DFT results

## YAg2Si2 (I4/mmm), calcium dopant on an yttrium site, 1 in every 5 substituted
DFT (PBEsol) results
substitutional energy: 0.61 eV

## Sr2PdAg (P4/mmm), lanthanum dopant on a strontium site, 1 in every 16 substituted
MACE-MPA-0 (machine-learned potential) results
substitutional energy: -0.41 eV

## BaPt2Cd4 (P4_2/mnm), zinc dopant on a cadmium site, 1 in every 16 substituted
r2SCAN meta-GGA results
substitutional energy: 0.01 eV

## Mg2SeI2, antimony dopant on a selenium site in a sheet, 1 in every 7 substituted
r2SCAN meta-GGA results
substitutional energy: 3.16 eV

## MgO (Ibam), sulfur dopant on an oxygen site (site 1 of 3), 1 in every 24 substituted
DFT (PBEsol) results
remark: doubtful: the cell isn't fully relaxed
substitutional energy: 4.43 eV

## rhombohedral Bi (R-3m), substitutional potassium atom, 1 in every 32 substituted
optB88-vdW results
remark: doubtful: it includes the strain energy of another functional's geometry
substitutional energy: 0.06 eV

## stannite-type Cu2HgSnSe4, lead dopant on a copper site, 1 in every 8 substituted
MS0 results
remark: doubtful: it includes the strain energy of another functional's geometry
substitutional energy: 0.83 eV

## δ-Pd2Al3, rhodium dopant on an aluminum site (6-fold site), 1 in every 27 substituted
r2SCAN meta-GGA results
substitutional energy: 2.37 eV

## Cd2SnBr6 (C2/m), Al substituting for Cd, 1 in 8
r2SCAN+D3(BJ) results
remark: doubtful: a missing or small moment may come from starting with too little spin, or none
substitutional energy: 1.32 eV

## rock-salt ScSe (Fm-3m), palladium dopant on a scandium site, 1 in every 16 substituted
HSE06 hybrid DFT results
remark: doubtful
substitutional energy: 0.52 eV

## Ca2TeF2 (I4/mmm), silver dopant on a calcium site, 1 in every 10 substituted
SCAN results
remark: doubtful: it includes the strain energy of another functional's geometry
substitutional energy: 4.69 eV

## D019 Ti3In (P6_3/mmc), platinum dopant on an indium site, 1 in every 6 substituted
r2SCAN+rVV10 results
remark: doubtful: it includes the strain energy of another functional's geometry
substitutional energy: -0.65 eV

## K4MnCl6 (Im-3m), S substituting for Cl, 1 in 18
r2SCAN meta-GGA results
substitutional energy: 2.51 eV

## TlTaF6 (Fm-3m), V substituting for Ta, 1 in 4
DFT (PBEsol) results
substitutional energy: 3.20 eV

## Cu6TaNbSe8 (I-4m2), Sb substituting for Se (next to 3 Cu and 1 Ta), 1 in 16
r2SCAN meta-GGA results
substitutional energy: 2.11 eV

## HfGeO4 (I41/a), Ti substituting for Hf, 1 in 4
HSE06 hybrid DFT results
remark: doubtful: it includes the strain energy of another functional's geometry
substitutional energy: 2.62 eV